- low-cristobalite SiO2(101) with 4.9 F per nm², ligand transfer F* + AlH(CH3)2 → H* + AlF(CH3)2, which hands H to a top Si atom (originally bonded to 3 O and 1 F), cell area 1.63 nm²: transition-state theory on ωB97M-V//r2SCAN+rVV10 with a CCSD(T) cluster correction (remark: r2SCAN+rVV10 missed its lab check on barriers; a higher saddle may lie on the way) log10 of the rate of crossing the barrier in s⁻¹ (from the gas at 1 Torr, per free site, 150 °C) 2.8, log10 of the rate of crossing the barrier in s⁻¹ (from the gas at 1 Torr, per free site, 250 °C) 2.5, log10 of the rate of crossing the barrier in s⁻¹ (from the gas at 1 Torr, per free site, 350 °C) 2.3, log10 of the rate constant of crossing the barrier in s⁻¹ (from the adsorbed state, 150 °C) 9.0, log10 of the rate constant of crossing the barrier in s⁻¹ (from the adsorbed state, 250 °C) 9.6, log10 of the rate constant of crossing the barrier in s⁻¹ (from the adsorbed state, 350 °C) 10.0